{"formula": "NH2NH adsorbed on Mo(110) precovered with 1.7 (Cp) per nm²", "case": "1.75 nm² cell", "xc": "rev-vdW-DF2", "remark": "this method missed its lab check on clean surfaces; the clean surface's cell may differ in width", "E_ads − E_ads(clean surface), positive if weaker [eV]": 0.24}